bare NiAl(110) following oxygen adsorption, 8.7 × 10¹⁴ cm⁻² O added, 0.92 nm² surface cell by r2SCAN+rVV10 (remark: a rebuilt layer, which a real surface needn't reach; this method missed its lab check on level shifts) -> change in work function from the unmodified surface 0.62 eV